First-principles data

When the Al0.3125In0.6875As/AlSb0.375As0.625 heterojunction on In0.5625Ga0.4375As(001) is calculated with HSE06 + SOC, the electron barrier from Al0.3125In0.6875As into AlSb0.375As0.625 is 0.567 eV, the hole barrier from Al0.3125In0.6875As into AlSb0.375As0.625 is -0.057 eV, the computed Eg(In0.6875Al0.3125As) is 1.000 eV and the computed Eg(AlAs0.625Sb0.375) is 1.509 eV.

When R-3m PtCoO2(0001) on P21/m V2O5(001) is calculated with r2SCAN+rVV10 (remark: this method failed a lab check: work of separation), the W_sep is 1.44 J/m².